Task: estimate the r²SCAN result for an O atom (bonded to 1 In and 2 Ga; 3.12 Å from the defect) at an O vacancy holding two H (charge +2; as one H on metal and a hydroxyl; the missing O was bonded to 2 Ga and 1 Zn; nearest metals Ga at 1.8 Å, Ga at 1.9 Å, Zn at 2.5 Å, Zn at 3.9 Å and Ga at 3.9 Å) in a-InGaZnO4 (remark: not checked against measurements; a learned potential made the glass; without the cell's charged background, about 0.2 eV higher per unit of positive charge; with the core hole its sign may differ).
Answer: initial-state oxygen 1s core-electron binding energy minus its mean value in the film without defects 0.51 eV and initial-state ΔBE(O 1s) vs. the same atom without the defect 0.15 eV

Q: What does r²SCAN give for an O atom (bonded to 2 In, 1 Ga and 1 Zn; 3.35 Å from the defect) at interstitial H (charge +1; as a hydroxyl; nearest metals In at 2.6 Å, In at 2.8 Å, Ga at 2.8 Å, In at 2.9 Å and Ga at 3.1 Å) in amorphous oxide with a metal composition of In:Ga:Zn = 2:1:1 (remark: not checked against measurements; a learned potential made the glass; without the cell's charged background, about 0.2 eV higher per unit of positive charge; with the core hole its sign may differ)?
A: The initial-state oxygen 1s core-electron binding energy minus its mean value in the film without defects is -0.08 eV and the initial-state ΔBE(O 1s) vs. the same atom without the defect is 0.04 eV.

Q: What does r²SCAN give for an O atom (bonded to 1 In, 2 Ga and 1 Zn; 2.81 Å from the defect) at interstitial H (charge -1; as H on metal; nearest metals Zn at 1.6 Å, In at 1.9 Å, Ga at 2.8 Å, In at 2.9 Å and In at 2.9 Å) in amorphous In-Ga-Zn oxide (In:Ga:Zn = 1:2:1) (remark: not checked against measurements; a learned potential made the glass; usually not the lowest form at this charge; without the cell's charged background, about 0.2 eV higher per unit of positive charge; with the core hole its sign may differ)?
A: The initial-state oxygen 1s core-electron binding energy minus its mean value in the film without defects is -0.06 eV and the initial-state ΔBE(O 1s) vs. the same atom without the defect is -0.13 eV.

Q: What does r²SCAN give for an O atom (bonded to 2 In and 1 Ga; 2.83 Å from the defect) (the higher in shift of 2 such) at an O vacancy (charge 0; the missing O was bonded to 3 In and 1 Ga; nearest metals In at 1.7 Å, In at 2.0 Å, Ga at 2.2 Å, In at 2.7 Å and Ga at 3.3 Å) in amorphous InGaO_x (In/Ga = 2/1) (remark: not checked against measurements; a learned potential made the glass; includes a lasting rearrangement of the glass; with the core hole its sign may differ)?
A: The initial-state oxygen 1s core-electron binding energy minus its mean value in the film without defects is 0.27 eV and the initial-state ΔBE(O 1s) vs. the same atom without the defect is 0.21 eV.

Q: What does r²SCAN give for an O atom (bonded to 1 In, 1 Ga and 2 Zn; 3.91 Å from the defect) at an O vacancy (charge +2; the missing O was bonded to 2 In and 1 Zn; nearest metals Zn at 2.0 Å, In at 2.3 Å, In at 2.6 Å, Ga at 3.2 Å and Zn at 3.3 Å) in amorphous oxide with a metal composition of In:Ga:Zn = 3:1:2 (remark: not checked against measurements; a learned potential made the glass; without the cell's charged background, about 0.2 eV higher per unit of positive charge; with the core hole its sign may differ)?
A: The initial-state oxygen 1s core-electron binding energy minus its mean value in the film without defects is 0.68 eV and the initial-state ΔBE(O 1s) vs. the same atom without the defect is 0.36 eV.

Task: estimate the r²SCAN result for an O atom (bonded to 3 Ga; 2.69 Å from the defect) at an O vacancy holding one H (charge -1; as H on metal; the missing O was bonded to 1 In and 2 Ga; nearest metals Ga at 2.0 Å, In at 2.1 Å, Ga at 2.2 Å, Ga at 2.6 Å and Ga at 3.4 Å) in amorphous In-Ga-Zn oxide (In:Ga:Zn = 2:3:1) (remark: not checked against measurements; a learned potential made the glass; it may ionize in a larger cell; metals trap two of the electrons, and in HSE06 such forms are almost never as stable as charge +1; without the cell's charged background, about 0.2 eV higher per unit of positive charge; with the core hole its sign may differ).
Answer: initial-state oxygen 1s core-electron binding energy minus its mean value in the film without defects -0.43 eV and initial-state ΔBE(O 1s) vs. the same atom without the defect 0.30 eV

Q: What does r²SCAN give for an O atom (bonded to 3 In; 3.55 Å from the defect) at an O vacancy holding two H (charge +2; as one H on metal and a hydroxyl; the missing O was bonded to 4 In and 1 Zn; nearest metals Zn at 2.0 Å, In at 2.3 Å, In at 2.6 Å, In at 2.7 Å and In at 2.8 Å) in amorphous InZnO_x (In/Zn = 5/1) (remark: not checked against measurements; a learned potential made the glass; without the cell's charged background, about 0.2 eV higher per unit of positive charge; with the core hole its sign may differ)?
A: The initial-state oxygen 1s core-electron binding energy minus its mean value in the film without defects is -0.04 eV and the initial-state ΔBE(O 1s) vs. the same atom without the defect is 0.03 eV.

Task: estimate the r²SCAN result for an O atom (bonded to 2 In and 1 Ga; 2.87 Å from the defect) at interstitial H (charge -1; as H on metal; nearest metals In at 1.8 Å, Ga at 1.9 Å, Ga at 3.2 Å, In at 3.3 Å and Ga at 3.7 Å) in amorphous InGaO_x (In/Ga = 1/2) (remark: not checked against measurements; a learned potential made the glass; usually not the lowest form at this charge; without the cell's charged background, about 0.2 eV higher per unit of positive charge; with the core hole its sign may differ).
Answer: initial-state oxygen 1s core-electron binding energy minus its mean value in the film without defects -0.44 eV and initial-state ΔBE(O 1s) vs. the same atom without the defect -0.26 eV

Task: estimate the r²SCAN result for an O atom (bonded to 3 Ga; 2.43 Å from the defect) at an O vacancy holding one H (charge -1; as H on metal; the missing O was bonded to 3 Ga; nearest metals Ga at 1.6 Å, In at 1.8 Å, Ga at 2.1 Å, Ga at 3.1 Å and Ga at 3.4 Å) in amorphous InGaO_x (In/Ga = 1/5) (remark: not checked against measurements; a learned potential made the glass; metals trap two of the electrons, and in HSE06 such forms are almost never as stable as charge +1; without the cell's charged background, about 0.2 eV higher per unit of positive charge; with the core hole its sign may differ).
Answer: initial-state oxygen 1s core-electron binding energy minus its mean value in the film without defects 1.20 eV and initial-state ΔBE(O 1s) vs. the same atom without the defect 0.45 eV

Task: estimate the r²SCAN result for an O atom (bonded to 3 Zn; 1.90 Å from the defect) at interstitial H (charge +1; as a hydroxyl; nearest metals Zn at 2.3 Å, Zn at 2.4 Å, Zn at 2.4 Å, Zn at 2.6 Å and Zn at 2.7 Å) in amorphous oxide with a metal composition of In:Ga:Zn = 1:1:4 (remark: not checked against measurements; a learned potential made the glass; includes a lasting rearrangement of the glass; without the cell's charged background, about 0.2 eV higher per unit of positive charge; with the core hole its sign may differ).
Answer: initial-state oxygen 1s core-electron binding energy minus its mean value in the film without defects -0.69 eV and initial-state ΔBE(O 1s) vs. the same atom without the defect -0.21 eV

Q: What does r²SCAN give for an O atom (bonded to 1 In and 2 Ga; 2.60 Å from the defect) at interstitial H (charge -1; as H on metal; nearest metals Zn at 1.6 Å, Zn at 1.7 Å, Ga at 2.3 Å, Zn at 2.8 Å and In at 3.1 Å) in amorphous oxide with a metal composition of In:Ga:Zn = 1:3:6 (remark: not checked against measurements; a learned potential made the glass; usually not the lowest form at this charge; without the cell's charged background, about 0.2 eV higher per unit of positive charge; with the core hole its sign may differ)?
A: The initial-state oxygen 1s core-electron binding energy minus its mean value in the film without defects is 0.42 eV and the initial-state ΔBE(O 1s) vs. the same atom without the defect is -0.13 eV.

Task: estimate the r²SCAN result for an O atom (bonded to 2 In and 2 Zn; 2.28 Å from the defect) at an O vacancy (charge +2; the missing O was bonded to 1 In, 1 Ga and 2 Zn; nearest metals Zn at 2.0 Å, Zn at 2.3 Å, In at 2.6 Å, Ga at 2.9 Å and Ga at 3.2 Å) in amorphous In-Ga-Zn oxide (In:Ga:Zn = 5:1:3) (remark: not checked against measurements; a learned potential made the glass; includes a lasting rearrangement of the glass; without the cell's charged background, about 0.2 eV higher per unit of positive charge; with the core hole its sign may differ).
Answer: initial-state oxygen 1s core-electron binding energy minus its mean value in the film without defects 0.30 eV and initial-state ΔBE(O 1s) vs. the same atom without the defect 0.61 eV

Q: What does r²SCAN give for an O atom (bonded to 2 Ga and 1 Zn; 3.58 Å from the defect) at interstitial H (charge -1; as a hydroxyl; nearest metals Ga at 2.4 Å, Zn at 2.5 Å, Zn at 2.5 Å, Zn at 2.7 Å and Ga at 2.7 Å) in amorphous oxide with a metal composition of In:Ga:Zn = 1:3:2 (remark: not checked against measurements; a learned potential made the glass; metals trap two of the electrons, and in HSE06 such forms are almost never as stable as charge +1; includes a lasting rearrangement of the glass; without the cell's charged background, about 0.2 eV higher per unit of positive charge; with the core hole its sign may differ)?
A: The initial-state oxygen 1s core-electron binding energy minus its mean value in the film without defects is -0.14 eV and the initial-state ΔBE(O 1s) vs. the same atom without the defect is 0.11 eV.

Task: estimate the r²SCAN result for an O atom (bonded to 2 In and 2 Zn; 2.54 Å from the defect) at an O vacancy (charge 0; the missing O was bonded to 2 In and 1 Zn; nearest metals In at 2.0 Å, Zn at 2.1 Å, In at 2.6 Å, In at 2.7 Å and Ga at 3.4 Å) in amorphous In-Ga-Zn oxide (In:Ga:Zn = 3:1:1) (remark: not checked against measurements; a learned potential made the glass; it may ionize in a larger cell; with the core hole its sign may differ).
Answer: initial-state oxygen 1s core-electron binding energy minus its mean value in the film without defects 0.71 eV and initial-state ΔBE(O 1s) vs. the same atom without the defect 0.25 eV

Task: estimate the r²SCAN result for an O atom (bonded to 4 In; 2.81 Å from the defect) at interstitial H (charge -1; as a hydroxyl; nearest metals In at 2.5 Å, Zn at 2.6 Å, In at 2.7 Å, In at 2.9 Å and In at 2.9 Å) in amorphous In-Zn oxide (In:Zn = 2:1) (remark: not checked against measurements; a learned potential made the glass; it may ionize in a larger cell; metals trap two of the electrons, and in HSE06 such forms are almost never as stable as charge +1; includes a lasting rearrangement of the glass; without the cell's charged background, about 0.2 eV higher per unit of positive charge; with the core hole its sign may differ).
Answer: initial-state oxygen 1s core-electron binding energy minus its mean value in the film without defects 0.12 eV and initial-state ΔBE(O 1s) vs. the same atom without the defect -0.16 eV

Task: estimate the r²SCAN result for an O atom (bonded to 3 In and 1 Zn; 3.02 Å from the defect) at an O vacancy (charge 0; the missing O was bonded to 1 In and 2 Ga; nearest metals Ga at 1.2 Å, In at 1.9 Å, Ga at 2.1 Å, Ga at 3.3 Å and Zn at 3.4 Å) in amorphous In-Ga-Zn oxide (In:Ga:Zn = 2:1:2) (remark: not checked against measurements; a learned potential made the glass; it may ionize in a larger cell; with the core hole its sign may differ).
Answer: initial-state oxygen 1s core-electron binding energy minus its mean value in the film without defects -0.48 eV and initial-state ΔBE(O 1s) vs. the same atom without the defect -0.16 eV

Q: What does r²SCAN give for an O atom (bonded to 1 In and 3 Zn; 3.87 Å from the defect) at interstitial H (charge -1; as H on metal; nearest metals In at 1.8 Å, Zn at 1.9 Å, In at 2.5 Å, In at 2.8 Å and Zn at 2.8 Å) in amorphous InZnO_x (In/Zn = 1/1) (remark: not checked against measurements; a learned potential made the glass; usually not the lowest form at this charge; without the cell's charged background, about 0.2 eV higher per unit of positive charge; with the core hole its sign may differ)?
A: The initial-state oxygen 1s core-electron binding energy minus its mean value in the film without defects is -0.18 eV and the initial-state ΔBE(O 1s) vs. the same atom without the defect is 0.03 eV.

Q: What does r²SCAN give for an O atom (bonded to 3 In and 1 Zn; 2.46 Å from the defect) at an O vacancy (charge 0; the missing O was bonded to 3 In; nearest metals In at 1.4 Å, In at 2.1 Å, In at 2.2 Å, In at 3.2 Å and In at 3.6 Å) in amorphous oxide with a metal composition of In:Ga:Zn = 10:1:1 (remark: not checked against measurements; a learned potential made the glass; with the core hole its sign may differ)?
A: The initial-state oxygen 1s core-electron binding energy minus its mean value in the film without defects is 0.38 eV and the initial-state ΔBE(O 1s) vs. the same atom without the defect is 0.32 eV.

Task: estimate the r²SCAN result for an O atom (bonded to 3 In; 2.79 Å from the defect) at interstitial H (charge -1; as a hydroxyl; nearest metals In at 2.6 Å, In at 2.7 Å, In at 2.7 Å, In at 3.2 Å and In at 3.2 Å) in amorphous In2O3 (remark: not checked against measurements; a learned potential made the glass; it may ionize in a larger cell; metals trap two of the electrons, and in HSE06 such forms are almost never as stable as charge +1; includes a lasting rearrangement of the glass; without the cell's charged background, about 0.2 eV higher per unit of positive charge; with the core hole its sign may differ).
Answer: initial-state oxygen 1s core-electron binding energy minus its mean value in the film without defects 0.11 eV and initial-state ΔBE(O 1s) vs. the same atom without the defect 0.34 eV

Task: estimate the r²SCAN result for an O atom (bonded to 4 In; 3.34 Å from the defect) at interstitial H (charge +1; as a hydroxyl; nearest metals Zn at 2.5 Å, In at 2.6 Å, Ga at 2.6 Å, In at 2.7 Å and In at 3.0 Å) in amorphous oxide with a metal composition of In:Ga:Zn = 4:1:1 (remark: not checked against measurements; a learned potential made the glass; without the cell's charged background, about 0.2 eV higher per unit of positive charge; with the core hole its sign may differ).
Answer: initial-state oxygen 1s core-electron binding energy minus its mean value in the film without defects -0.32 eV and initial-state ΔBE(O 1s) vs. the same atom without the defect -0.01 eV

Task: estimate the r²SCAN result for an O atom (bonded to 3 In; to 4 In without the defect; 3.23 Å from the defect) at interstitial H (charge +1; as a hydroxyl; nearest metals Ga at 2.4 Å, In at 2.5 Å, Ga at 2.5 Å, In at 2.6 Å and In at 3.3 Å) in amorphous InGaO_x (In/Ga = 3/1) (remark: not checked against measurements; a learned potential made the glass; without the cell's charged background, about 0.2 eV higher per unit of positive charge; with the core hole its sign may differ).
Answer: initial-state oxygen 1s core-electron binding energy minus its mean value in the film without defects -0.17 eV and initial-state ΔBE(O 1s) vs. the same atom without the defect -0.10 eV

Q: What does r²SCAN give for an O atom (neighbours Ga at 1.88 Å (which has 5 O), Ga at 1.89 Å (4 O), In at 2.17 Å (5 O)) in amorphous In-Ga oxide (In:Ga = 1:1) (defect-free, quenched sample 1) (remark: not checked against measurements; a learned potential made the glass)?
A: The initial-state oxygen 1s core-electron binding energy minus its mean value in the film without defects is -0.13 eV.